Calculated properties

Compound; Symmetry; Case; Theory; Theoretical band gap [eV]; expt.
AgMg₂Ga; R3m, no. 160; -; SOGGA; 0.00; -
In₂GaAl₂N₅; R3m, no. 160; -; DSH; 2.27; -
Ta2N; P-31m; -; DFT (PBEsol); 0.00; Ta2N (phase not stated): band gap = 0 eV (metallic, no gap)
Y2CoNiB2N2; P-4m2; -; hybrid DFT (HSE06); 0.00; -
LaIr₂SiAs; I4mm, no. 107; -; r²SCAN+SOC; 0.00; -
Ga2NSb; Pmc21; at 8 GPa; HSEsol+SOC; 0.00; -
HfTi₂Ga; P4/mmm, no. 123; -; DFT (PBEsol); 0.00; -
BeCuInSe₃; Cm, no. 8; -; hybrid DFT (HSE06); 1.43; -
ScGaN₂; P2/m, no. 10; +2.4% biaxial strain in (100), no Poisson relaxation; DFT (r2SCAN); 1.61; -
GeSi₂; Imma, no. 74; uniaxially strained by +1% along [010], zero transverse strain; revTPSS; 0.39; -
BaGeF6; R-3m; -; r²SCANh; 8.11; -
LiAgGa₂Se₃Te; P1, no. 1; at the lattice parameters of LiAgAl₂Se₃Te; hybrid DFT (HSE06); 2.20; -